Calculated properties

Calculations on the (102) face of Co3P (tricobalt phosphide) (P4/nmm, No. 129) with GGA-PBEsol yield a specific surface energy of 2.51 J m-2. With HSE, we obtain for CaAgVO4 (Pnma, No. 62) a theoretical minimum direct energy gap of 3.94 eV and a theoretical band gap in the presence of spin-orbit coupling of 3.72 eV. Calculations on ScAlB4 (P6/mmm) with r²SCAN yield a magnetization M of 0.00 μ_B/atom. With Boltzmann transport at a constant relaxation time (r2SCAN's bands fitted to HSE06's, with spin-orbit coupling), we obtain for P2Se3 (diphosphorus triselenide) (P21/c, No. 14) (temperature: 600, bands: hse06, doping: 21) a thermopower at 600 K for hole doping of 10²¹ cm⁻³ within the constant scattering time approximation of 150 μV K⁻¹, a hole conductivity effective mass at p = 10²¹ cm⁻³ and 600 K of 2.88 mₑ, a complexity factor Nv*K* for p-type doping of 10²¹ carriers/cm³ at 600 K of 1.1, a p-type power factor maximised over carrier concentration at 600 K for a 10 fs scattering time of 22.7 μW/(cm K²), a maximum p-type power factor along the best axis at 600 K (τ = 10 fs) of 39.1 μW/(cm K²) and a ratio of the maximum p-type power factor along the best axis to the worst-axis power factor at the same carrier concentration and 600 K of 2.9. Calculations on BeGeN2 (Pna21, No. 33) (temperature: 300, mass of: Be, mass: 72.6) with Boltzmann equation in r2SCAN, with Be's mass set to 72.6 yield an off-diagonal share of the phonon thermal conductivity at 300 K from r2SCAN Boltzmann transport with one atomic species assigned a different mass of 0.36 %, a r2SCAN BTE 4ph share of heat-carrying phonon scattering at T = 300 K with mass substitution on one element of 2.4 %, a phonon mean free path at 50% cumulative lattice thermal conductivity at 300 K (BTE, r2SCAN, one element's mass changed) of 200.7 nm, an a-axis lattice thermal conductivity κ_lat at 300 K with mass substitution on one element (r2SCAN, phonon BTE) of 53.51 W/(m·K), a r2SCAN lattice thermal conductivity κ_lat in the b direction at 300 K from the Boltzmann transport equation with one element's mass altered of 56.37 W/(m·K) and a c-axis lattice thermal conductivity at 300 K from the Boltzmann transport equation in r2SCAN with the atomic mass of one element altered of 56.42 W/(m·K). Calculations on La2YTa3O12 (C2/c, No. 15) with HSEsol yield a static dielectric constant of 18.7. With r²SCAN, we obtain for the (021) face of ordered Be2Ge0.5Si0.5 (Cmmm, No. 65) a specific surface energy of 0.24 J m-2. Calculations on Tl4Ge8S3 (R-3m, No. 166) with a photodiode's simulation (drift-diffusion, with HSE06's gap and carriers and r2SCAN+rVV10's spectrum) yield a bandwidth (BW) as a photodiode of 13.02 GHz, a η × f_3dB of 13.00 GHz, a J_sat of 1154.1 A/cm² and a quantum efficiency under 850 nm illumination of 100 %. Calculations on BeNH (beryllium imide) (Pmn21, No. 31) with r2SCAN+rVV10 yield an enthalpy of formation of -0.83 eV per atom. With r²SCAN, we obtain for Ba2BiAlO6 (R-3m, No. 166) an enthalpy of formation of -2.42 eV per atom. Calculations on the (0001) face of Pt5Te6 (R-3m, No. 166) with r2SCAN+D4 yield a work function of 4.72 eV. With r2SCAN+U, we obtain for AlVWO6 (Cmmm) an enthalpy of formation of -2.63 eV per atom. Calculations on Ca2FePdH6 (P-3m1, No. 164) with Boltzmann transport at a constant relaxation time (r2SCAN's bands fitted to HSE06's, with spin-orbit coupling) yield a hole conductivity effective mass at p = 10²¹ cm⁻³ and 600 K of 5.54 mₑ, a thermopower at 600 K for hole doping of 10²¹ cm⁻³ within the constant scattering time approximation of 208 μV K⁻¹, a best-to-worst-axis S²σ ratio at 600 K, at the electron concentration that maximises the best-axis S²σ of 1.3, a ratio of the maximum p-type power factor along the best axis to the worst-axis power factor at the same carrier concentration and 600 K of 1.6, a Nv*K* at 600 K for an electron density of 10²¹ cm⁻³ of 2.6 and a complexity factor Nv*K* for p-type doping of 10²¹ carriers/cm³ at 600 K of 0.9. With r2SCAN+rVV10, we obtain for BiInS2 (P63/mmc, No. 194) a K0 of 67 GPa. With r²SCAN, we obtain for Ra3Ba4AcCoHf7O24 (P3, No. 143) a magnetization M of 0.00 μ_B/atom. Calculations on LaZn3Si (I4mm, No. 107) with r²SCAN yield a magnetization M of 0.00 μ_B/atom.